Computed values

monoclinic ordered SnS<sub>1.5</sub>Se<sub>0.5</sub> (P2<sub>1</sub>/m) by LDA (remark: doubtful: it includes the strain energy of another functional's geometry) -> relative energy E<sub>rel</sub> (reference: P2/m ordering) -1.050 meV atom⁻¹
monoclinic ordered Ta<sub>0.5</sub>Nb<sub>0.5</sub>W (C2/m), C2/m ordering, 67% unlike pairs by SCAN (remark: doubtful: it includes the strain energy of another functional's geometry) -> relative energy E<sub>rel</sub> (reference: P2/m ordering) -9.633 meV atom⁻¹